According to DD-PBE0, SnS2O8 [C2/m] has a calculated band gap of 6.71 eV. At the r2SCAN level, Pb6 S3 Se4 Sn1 [Cm, No. 8] (remark: doubtful: it includes the strain energy of another functional's geometry) shows a formation energy of -0.63 eV/atom. According to PET-OMat-S (machine-learned potential), AlB2-type CrB2 [P6/mmm] (-1.5% biaxial strain in the (0001) plane) has an energy relative to the unstrained cell of 5.002 meV/atom and a mean in-plane stress, positive in tension of -6.698 GPa. According to GW (G₀W₀@LDA), scandium fluoride [Pm-3m, No. 221] has a calculated band gap of 11.17 eV.